Simulation summary

Crystal  Symmetry  Case  Theory  Remark  Result
NaInSe2  R-3m  (10-14) surface  r2SCAN+rVV10  -  ionization energy 5.43 eV
Tl2ZnO2  C2/c  -  DFT-r2SCAN  -  net magnetic moment 0.00 μB/atom
tetragonal Zr2NbVSi2  P-4m2  -  DFT-r2SCAN  the magnetic order is undecided  net magnetic moment 0.00 μB/atom
triclinic V2SiO5  P-1  -  r2SCAN+U  -  bulk modulus 161 GPa
orthorhombic Ba6Mg20In3  Imm2  -  DFT-r2SCAN  -  formation energy -0.18 eV/atom
monoclinic NaSrInO3  C2/m  -  DFT-HSE06  -  computed band gap 3.93 eV
trigonal Sr4Mg2Sb2S3  P-3m1  -  r2SCAN+rVV10  -  bulk modulus 48 GPa
cubic ThPtPb  F-43m  -  DFT-HSE06  -  computed band gap 0.59 eV
trigonal Ti17N18  P3m1  (0001) slab  r2SCAN+rVV10  -  surface energy 0.81 J/m2
Pd2Sc23Ga7O48  P1  -  DFT-HSE06  -  largest atomic moment 1.31 μB; magnetisation 0.03 T
monoclinic Cu(HSO4)2  P21/c  (021) slab  r2SCAN+U+rVV10  perhaps lowered by a distortion  surface energy 0.39 J/m2
Hg2Al2S5  C2  -  DFT-r2SCAN  -  net magnetic moment 0.00 μB/atom